Li4Sc3GaS8 (R-3m) was studied in r2SCAN shifted to the HSE06 gap, where its refractive index at 589 nm (across c) equals 2.78 and its refractive index at 589 nm (along c) equals 2.55.
rubidium neodymium indium iodide (RbNdIn2I6) (No. 146) was studied in r2SCAN+rVV10 shifted to the HSE06 gap, where its refractive index at 589 nm (across c) equals 2.31 and its refractive index at 589 nm (along c) equals 2.23.
Within r2SCAN shifted to the HSE06 gap, O4PrSb (No. 14) is found to have a refractive index at 589 nm (at 12° from a) of 1.98, a refractive index at 589 nm (at 23° from c) of 2.01 and a refractive index at 589 nm (along b) of 2.03.
BaAuCmSe3 (Cmcm) was studied in r2SCAN+rVV10 shifted to the HSE06 gap, where its refractive index at 589 nm (along a) equals 3.10, its refractive index at 589 nm (along b) equals 2.96 and its refractive index at 589 nm (along c) equals 3.08.
barium manganese oxide (Ba6Mn5O16) (No. 64) was studied in r2SCAN+U shifted to the HSE06 gap, where its refractive index at 589 nm (along a) equals 2.19, its refractive index at 589 nm (along b) equals 2.28 and its refractive index at 589 nm (along c) equals 2.28.
strontium aluminum plutonium oxide (SrAlPuO6) (No. 163) was studied in r2SCAN shifted to the HSE06 gap, where its refractive index at 589 nm (across c) equals 2.30 and its refractive index at 589 nm (along c) equals 2.07.
lanthanum tantalum oxide (La3TaO7) (No. 65) was studied in r2SCAN shifted to the HSE06 gap, where its refractive index at 589 nm (along a) equals 2.06, its refractive index at 589 nm (along b) equals 2.07 and its refractive index at 589 nm (along c) equals 2.09.
thallium actinium iodide (TlAcI) (No. 164) was studied in r2SCAN shifted to the HSE06 gap with spin–orbit coupling, where its refractive index at 589 nm (across c) equals 3.61 and its refractive index at 589 nm (along c) equals 3.41.
Within r2SCAN+rVV10 shifted to the HSE06 gap, Br2Mg2Se (No. 166) is found to have a refractive index at 589 nm (across c) of 2.13 and a refractive index at 589 nm (along c) of 2.08.
Cl2CsIMn (No. 166) was studied in r2SCAN+U+rVV10 shifted to the HSE06 gap, where its refractive index at 589 nm (across c) equals 1.88 and its refractive index at 589 nm (along c) equals 1.87.
C20H12Cl2HgN2 (No. 13) was studied in r2SCAN+rVV10 shifted to the HSE06 gap, where its refractive index at 589 nm (at 40° from c) equals 1.96, its refractive index at 589 nm (at 31° from a) equals 2.37 and its refractive index at 589 nm (along b) equals 2.39.
calcium magnesium manganese oxide (CaMg6MnO8) (No. 123) was studied in r2SCAN+U shifted to the HSE06 gap, where its refractive index at 589 nm (across c) equals 1.81 and its refractive index at 589 nm (along c) equals 1.80.
Within r2SCAN shifted to the HSE06 gap, lithium calcium indium oxide (LiCa2InO4) (No. 10) is found to have a refractive index at 589 nm (at 45° from a) of 1.90, a refractive index at 589 nm (along b) of 1.92 and a refractive index at 589 nm (at 27° from c) of 1.94.
Within r2SCAN+rVV10 shifted to the HSE06 gap, NiSe3Si (No. 12) is found to have a refractive index at 589 nm (at 10° from a) of 2.65, a refractive index at 589 nm (nearly perpendicular to the ab plane) of 2.95 and a refractive index at 589 nm (along b) of 3.14.
Within r2SCAN+rVV10 shifted to the HSE06 gap, C18H14Cl2N2O2 (P-1) is found to have a refractive index at 589 nm (at 45° from a) of 1.66, a refractive index at 589 nm (at 21° from c) of 1.92 and a refractive index at 589 nm (at 34° from b) of 2.01.
lithium zinc bromide (LiZnBr3) (No. 11) was studied in r2SCAN+rVV10 shifted to the HSE06 gap, where its refractive index at 589 nm (along c) equals 1.85, its refractive index at 589 nm (along b) equals 1.86 and its refractive index at 589 nm (perpendicular to the bc plane) equals 1.87.
lithium tetrahydroberyllate (No. 14) was studied in r2SCAN shifted to the HSE06 gap, where its refractive index at 589 nm (at 21° from a) equals 1.76, its refractive index at 589 nm (along b) equals 1.77 and its refractive index at 589 nm (at 24° from c) equals 1.78.
Tl2InPuCl8 (P2/m) was studied in r2SCAN+rVV10 shifted to the HSE06 gap, where its refractive index at 589 nm (at 35° from a) equals 1.76, its refractive index at 589 nm (along b) equals 1.83 and its refractive index at 589 nm (at 34° from c) equals 1.88.
rubidium manganese plutonium chloride (RbMn2PuCl8) (No. 155) was studied in r2SCAN+U+rVV10 shifted to the HSE06 gap, where its refractive index at 589 nm (across c) equals 1.69 and its refractive index at 589 nm (along c) equals 1.72.
phosphorus trichloride (No. 62) was studied in r2SCAN+rVV10 shifted to the HSE06 gap, where its refractive index at 589 nm (along a) equals 1.76, its refractive index at 589 nm (along b) equals 1.91 and its refractive index at 589 nm (along c) equals 1.91.
ZnIBr (Ima2) was studied in r2SCAN+rVV10 shifted to the HSE06 gap, where its refractive index at 589 nm (along a) equals 2.05, its refractive index at 589 nm (along b) equals 1.98 and its refractive index at 589 nm (along c) equals 1.96.
calcium chromium fluoride (CaCrF5) (No. 14) was studied in r2SCAN+U shifted to the HSE06 gap, where its refractive index at 589 nm (at 3° from c) equals 1.48, its refractive index at 589 nm (nearly perpendicular to the bc plane) equals 1.50 and its refractive index at 589 nm (along b) equals 1.50.
holmium protactinium selenide (HoPaSe4) (No. 12) was studied in r2SCAN+rVV10 shifted to the HSE06 gap, where its refractive index at 589 nm (nearly perpendicular to the bc plane) equals 2.54, its refractive index at 589 nm (along b) equals 3.06 and its refractive index at 589 nm (at 6° from c) equals 3.09.
rubidium cadmium tin selenide (Rb2CdSnSe4) (No. 121) was studied in r2SCAN+rVV10 shifted to the HSE06 gap, where its refractive index at 589 nm (across c) equals 2.41 and its refractive index at 589 nm (along c) equals 2.65.
nickel indium selenide (NiIn2Se4) (No. 1) was studied in r2SCAN+rVV10 shifted to the HSE06 gap, where its refractive index at 589 nm (at 36° from b) equals 3.10, its refractive index at 589 nm (at 54° from c) equals 3.16 and its refractive index at 589 nm (at 21° from a) equals 3.25.
CoF5Sb (No. 15) was studied in r2SCAN+U shifted to the HSE06 gap, where its refractive index at 589 nm (along b) equals 1.65, its refractive index at 589 nm (along a) equals 1.72 and its refractive index at 589 nm (perpendicular to the ab plane) equals 1.75.
Within r2SCAN+rVV10 shifted to the HSE06 gap, C6H9Cl3O3 (P21) is found to have a refractive index at 589 nm (at 50° from c) of 1.55, a refractive index at 589 nm (along b) of 1.65 and a refractive index at 589 nm (at 30° from a) of 1.66.
alpha-Na2O3Pt (No. 15) was studied in r2SCAN shifted to the HSE06 gap, where its refractive index at 589 nm (perpendicular to the ab plane) equals 2.11, its refractive index at 589 nm (along a) equals 2.34 and its refractive index at 589 nm (along b) equals 2.35.
Within r2SCAN+U shifted to the HSE06 gap, BO9V5 (No. 36) is found to have a refractive index at 589 nm (along a) of 2.15, a refractive index at 589 nm (along b) of 2.14 and a refractive index at 589 nm (along c) of 2.07.
MnCmTeO6 (No. 15) was studied in r2SCAN+U shifted to the HSE06 gap, where its refractive index at 589 nm (at 39° from c) equals 1.95, its refractive index at 589 nm (at 40° from a) equals 2.06 and its refractive index at 589 nm (at 4° from b) equals 2.13.
Within r2SCAN shifted to the HSE06 gap, Cs2TiO(P2O7) (P212121) is found to have a refractive index at 589 nm (along a) of 1.61, a refractive index at 589 nm (along b) of 1.62 and a refractive index at 589 nm (along c) of 1.67.
Within r2SCAN+U shifted to the HSE06 gap, PbMnIrO6 (P-31c) is found to have a refractive index at 589 nm (across c) of 2.80 and a refractive index at 589 nm (along c) of 1.41.